orthorhombic Ga4N3As (space group #31), neutral Ga-site vacancy (site 2 of 4), 32-atom supercell
functional: LDA
near-Fermi-level density of states (DOS, window half-width ≈ 0.4 eV): 0.237 states/eV per atom

Rb2AcOsO6 (space group Fm-3m), Sr substituting for Rb, 1 in 8
functional: HSE06
near-Fermi-level density of states (DOS, window half-width ≈ 0.4 eV): 0.475 states/eV per atom